First-principles data

compound	space group	system	theory	remark	result	measured
titanium tungsten nitride (Ti₄WN₅)	I4/m	-	r2SCAN, harmonic	-	lowest optical phonon at Γ (negative if imaginary) by r2SCAN -32 cm⁻¹; highest phonon at Γ without the LO shift by r2SCAN 602 cm⁻¹; lowest phonon among the waves that double the cell (negative if imaginary) by r2SCAN 67 cm⁻¹; most imaginary phonon (negative, or 0 if there is none) by r2SCAN -32 cm⁻¹; top of the phonon spectrum by r2SCAN 631 cm⁻¹	-
Mg₂As₂Te₂S₃	P3̄m1	-	HSE06+D3	-	magnetic moment 0.00 μB/atom	-
scandium technetium silicide (Sc₂Tc₃Si)	P6₃/mmc	-	r2SCAN	-	volume 16.3 Å³/atom	-
GeSeS	Cc	-	r2SCAN	-	density 3.61 g/cm³; energy above competing phases 10 meV/atom	GeSeS (β): density 3.6 g/cm³ (after shock compression)
SeO₂(102̄) surface	P2₁	-	r2SCAN+rVV10	-	surface energy 0.32 J/m2	-
α-AlF₃	R3̄c	-	r2SCAN	-	calculated least direct gap 9.08 eV	band gap 11.0 eV (approximate value)
scandium gallium hafnium oxide (Sc₂Ga₂Hf₅O₁₆)	C2/m	(001) surface	r2SCAN	-	ionization potential 6.87 eV	-
barium palladium sulfide (Ba₃Pd₂S)	P6₃/mmc	(202̄1) surface	r2SCAN	may be polar	surface energy 0.54 J/m2	-
Ti₂B₂N	R3̄m	spin-orbit: if heavy	phonons alone in r2SCAN, at 300 K	-	phonon-limited resistivity at 300 K 17.07 μΩ cm; mean free path of electrons at 300 K in r2SCAN, with any correction for spin-orbit coupling 6.0 nm	-
Ca3Co2O7	Cmc21	-	r2SCAN	-	calculated band gap 0.44 eV	-
zinc tin selenide (ZnSnSe₃)	C222₁	-	HSE06	-	calculated least direct gap 1.84 eV	-
Pd₂GeP₂Se	P1̄	-	r2SCAN+rVV10	-	calculated band gap 0.18 eV	-
CrGeRuO6	P42nm	temperature: 300	Boltzmann equation in r2SCAN+U	without scattering by spins	mean lattice thermal conductivity in r2SCAN+U at 300 K 26.6 W/(m K); lattice thermal conductivity in its worst direction at 300 K by the Boltzmann equation in r2SCAN+U 25.78 W/(m K); ratio of the best direction's lattice thermal conductivity to the worst's at 300 K by the Boltzmann equation in r2SCAN+U 1.09	-
Sb₂S₃	Pnma	-	HSE06+D3	-	magnetic moment 0.00 μB/atom	-
MgZr2	R-3m	-	r2SCAN	-	bulk modulus 72 GPa	-
Lu3SiSe2	P-3m1	(01-13) surface	r2SCAN	-	surface energy 0.82 J/m2	-
barium tin telluride (Ba₃SnTe₄)	Pmm2	-	r2SCAN	-	calculated least direct gap 2.06 eV	-
nickel silicide (Ni₃Si₂)	Pmmn	-	r2SCAN	-	density 6.74 g/cm³; energy above competing phases 59 meV/atom; cohesive energy 5.09 eV/atom; states at Fermi level 0.39 per eV per atom	Ni3Si2 (orthorhombic, Cmc21): density 6.75 g/cm³
cesium nickel oxide (Cs₅NiO₄)	P2₁/c	temperature: 300	r2SCAN+U	-	share of the heat-carrying phonons' scattering that is by four-phonon collisions at 300 K by the Boltzmann equation in r2SCAN+U 13.5 %; free path beyond which half of the heat is carried at 300 K by the Boltzmann equation in r2SCAN+U 3.8 nm	-
YTaRu2Os2Sn2	P-4m2	-	r2SCAN	-	calculated band gap 0.11 eV	-
ZnInGaGeAs₄	I4̄	-	HSE06	-	magnetic moment 0.00 μB/atom	-
yttrium bismuth oxide (Y₂Bi₂O₇)	P2₁	-	r2SCAN	-	bulk modulus 108 GPa	-
NdSbTe₄	P4/nmm	-	r2SCAN, from the Fermi surface	-	mean plasma frequency 6.64 eV	-
calcium lutetium hafnium nitride (CaLuHf₂N₄)	Imma	-	r2SCAN	-	shear modulus 165 GPa; Young's modulus 392 GPa	-